CrO₆SbZr (P4₂nm) was studied in r2SCAN+U, where its net spin moment equals 0.00 Bohr magnetons per atom.

Co₅MgSc₁₂ (Immm) was studied in DFT-r2SCAN (remark: the magnetic order is undecided), where its net spin moment equals 0.00 Bohr magnetons per atom.

Cu₃Er₃Sb₄ (I4̄3d) was studied in DFT-r2SCAN (remark: 4f moments left out), where its net spin moment equals 0.00 Bohr magnetons per atom.

TiTe3 (P21/m) was studied in r2SCAN+rVV10, where its net spin moment equals 0.00 Bohr magnetons per atom.

Within DFT-r2SCAN, AsS₂Y₃ (P3̄m1) is found to have a net spin moment of 0.00 Bohr magnetons per atom.

HfPV (Pnma) was studied in DFT-r2SCAN, where its net spin moment equals 0.00 Bohr magnetons per atom.

BiLu₂₃O₄₈Sr₁₂ (Cm) was studied in DFT-r2SCAN, where its net spin moment equals 0.00 Bohr magnetons per atom.

Within r2SCAN+rVV10, Sr2Ag2Sn3 (Cmcm) is found to have a net spin moment of 0.00 Bohr magnetons per atom.

BiAsSe (Pnma) was studied in r2SCAN+rVV10, where its net spin moment equals 0.00 Bohr magnetons per atom.

Within r2SCANh, LaO₆SbTi (P312) is found to have a net spin moment of 0.00 Bohr magnetons per atom.

Co₅Mn (P6̄2m) was studied in DFT-r2SCAN, where its net spin moment equals 2.09 Bohr magnetons per atom.

Within r2SCANh, Bi₆InO₃₆Y₁₇ (P1) is found to have a net spin moment of 0.00 Bohr magnetons per atom.

Within DFT-r2SCAN, AsRhSe (P2₁3) is found to have a net spin moment of 0.00 Bohr magnetons per atom.

Al₉Cu₂Sr (I4₁/amd) was studied in DFT-r2SCAN, where its net spin moment equals 0.00 Bohr magnetons per atom.

S₃TeZn₄ (P4̄3m) was studied in r2SCAN+rVV10, where its net spin moment equals 0.00 Bohr magnetons per atom.

Within DFT-r2SCAN, CuPdS₂ (P4₂/mmc) is found to have a net spin moment of 0.00 Bohr magnetons per atom.